initially unpassivated silicon (111), 2×2 adatom model with rest atoms, after adsorbing 7.8 bromine atoms per nm², removal of one surface atom as SiBr(g), A = 1.53 nm² per surface cell / HSE06//r2SCAN+rVV10 (remark: not checked against measurements; a rebuilt layer, which a real surface needn't reach; an upper bound) / removal energy (at the easiest site found, with any ligands taken from the surface): 4.14 eV
reaction Ti(N(CH3)2)2Cl2* + H* → Ti(N(CH3)2)Cl2* + HN(CH3)2* on Si-terminated C49-TiSi2(021) (axes a < c < b) / RPBE//rev-vdW-DF2 / activation barrier from the separately adsorbed reactants: 1.92 eV
clean (010)-oriented NiSi surface (Pnma convention, b shorter than a and c), surface Ni atom (bonded to 4 Si, and to 2 C of the adsorbate; 0.3 Å above the adsorbate-free surface's top heavy atom) beside intact adsorbed pyrrole, adsorption density 0.89 nm⁻² / PBEsol ΔSCF on r2SCAN+rVV10 geometries (remark: its lab check passed, but had no case like this; the thin slab distorts; the surface is metastable, as it has a lower form; its calibration, in a metal, may not carry over) / core-level Ni 2p3/2 binding energy (from the Fermi level, calibrated to one measured line): 853.20 eV
wurtzite aluminum nitride [P63mc], H_i-Ge_Al pair, charge +1, spin 1/2, about Cs symmetry, nucleus: Al with 4 N at 1.87 to 1.92 Å, 4.04 Å from the atom with the most spin, mean of 2 alike / HSE06 (remark: this charge is never the stable one) / quadrupole coupling eQVzz/h of ²⁷Al: 3.89 MHz / field-gradient asymmetry η: 0.65 / net spin on the atom (in its Voronoi cell): 0.008 electrons / net s spin on the atom (in its PAW sphere): 0.002 electrons / net p spin on the atom (in its PAW sphere): 0.004 electrons / net d spin on the atom (in its PAW sphere): 0.001 electrons
bare Al(111), band of the rock of CH3 bonded to N (the highest in wavenumber of 4 such; one mode per cell) at the reacting site after the step SiMe3(NMe2) → SiMe3* + NMe2*, 1.1 nm² cell / PBEsol (remark: not checked against measurements; the product may have lower forms) / infrared intensity (per cell, field normal to the surface): 2.7 km/mol
amorphous oxide with a metal composition of In:Ga:Zn = 5:1:3, O atom (bonded to 1 In and 3 Zn; 3.36 Å from the defect) at an O vacancy (charge 0; the missing O was bonded to 2 In, 1 Ga and 1 Zn; nearest metals In at 1.7 Å, In at 1.9 Å, Zn at 2.6 Å, Ga at 3.2 Å and Ga at 3.3 Å) / HSE06 on r2SCAN geometries (remark: such values missed their lab check; a learned potential made the glass) / quadrupole coupling C_Q of ¹⁷O: 2.82 MHz
4H-silicon carbide, point defect Ru_i, 4H polytype, charge -1, spin 1/2, about C1 symmetry, nucleus: C with 4 Si at 1.85 to 1.89 Å, 4.7 Å from the atom with the most spin / PBEsol on HSE06 geometries / isotropic ¹³C hyperfine coupling a: 23.2 MHz / axial ¹³C hyperfine coupling b (A∥ = a + 2b): 2.26 MHz / net spin on the atom (in its Voronoi cell): 0.024 electrons
bixbyite scandium oxide, F_O-Al_Sc pair, charge +1, on the Sc site with 6 O at 2.12 Å, atom: Al with 5 O at 1.85 to 1.94 Å and 1 F at 2.29 Å, part of the defect / HSE06 ΔSCF on r2SCAN geometries (remark: such values missed their lab check, which had only other elements) / core-level Al 2p binding-energy shift (relative to Al on Sc's site at charge 0): 0.44 eV
aqueous cleavage of the Si-H bond of SiH-H on an edge of a ten-atom cage cut from silicon and capped with H, as on a (100) face (a cluster model of silicon) by F⁻ with NH4⁺, microsolvated by 3 additional H2O, c(preassociated etchant) = 1 mol/L, direct path without an adduct / r2SCAN-D4/SMD//B3LYP-D4 (remark: this method missed its lab check) / Gibbs energy of the reactant complex relative to the separated reactants (25 °C): 28.9 kJ/mol / Gibbs energy of the transition state relative to the separated reactants (Si-F forms, Si-H breaks and H transfer, 25 °C): 86.6 kJ/mol / Gibbs energy of the product complex relative to the separated reactants (25 °C): -15.3 kJ/mol
one H2 molecule on free-standing monolayer 1H-MoSe2 with O in place of one Se of the upper face / RPBE-D3(0) on r2SCAN+rVV10 geometries (remark: r2SCAN+rVV10 missed its lab check on the few such cases measured) / adsorption energy (in its physisorption well on the upper side, negative if bound): -0.112 eV
GaFI2 + HI → GaI3 + HF (gas-phase protonolysis) / PBE0-D3(BJ)//ωB97X-D3(BJ) / reaction enthalpy at 298 K: -49.7 kJ/mol
CHOH on the (0001) face of ruthenium precovered by 1,3-cyclohexadiene at 1.9 per nm², 1.59 nm² cell, chd: 1,3-cyclohexadiene / optB88-vdW//rev-vdW-DF2 (remark: the same calculation in rev-vdW-DF2 missed its lab check on clean surfaces; an adsorbed state may be short-lived) / formation energy (against CH4(g), H2O(g) and H2(g)): 1.25 eV
magnesium impurity diffusion along the Σ7 [-111](321) STGB of FCC rhodium / RPBE (remark: the same calculation in r2SCAN missed its lab check) / segregation energy from its most stable site in bulk Rh (negative if bound): -0.18 eV
amorphous oxide with a metal composition of In:Ga:Zn = 3:1:2, O atom (bonded to 2 In and 2 Zn; 3.90 Å from the defect) at interstitial H (charge -1; as H on metal; nearest metals In at 1.8 Å, Zn at 2.0 Å, Ga at 2.7 Å, In at 2.8 Å and Zn at 2.9 Å) / r2SCAN (remark: such values missed their lab check; a learned potential made the glass; usually not the lowest form at this charge; includes a lasting rearrangement of the glass) / quadrupole coupling C_Q of ¹⁷O: -3.82 MHz / field-gradient asymmetry η: 0.67
clean Pt(111), surface Pt atom (bonded to 9 Pt, and to C of the adsorbate; 0.2 Å above the adsorbate-free surface's top heavy atom; one of 2 alike) beside intact adsorbed aniline, adsorption density 0.94 nm⁻² / RPBE ΔSCF on r2SCAN+rVV10 geometries (remark: its lab check passed, but had no case like this) / core-level Pt 4f7/2 binding energy (from the Fermi level, calibrated to one measured line): 71.26 eV / core-level Pt 4f7/2 binding-energy shift (relative to the substrate's own line): 0.20 eV
quartz (silica) [P3221], point defect Ir_i, charge +2, spin 1/2, about C1 symmetry, nucleus: O with 2 Si at 1.62 to 1.64 Å, 2.78 Å from the atom with the most spin / r2SCAN on HSE06 geometries / quadrupole coupling eQVzz/h of ¹⁷O: -5.11 MHz / net spin on the atom (in its Voronoi cell): 0.034 electrons